First-principles data

With PET-OMat-S (machine-learned potential), we obtain for monoclinic Sn₃Ge₃N₈ (Pm, no. 6) (-0.75% (001) biaxial strain) an atomic volume of 14.5 Å^3/atom. With PET-OMat-S (machine-learned potential), we obtain for MgCdCu2O4 (Pm) an atomic volume of 12.8 Å^3/atom.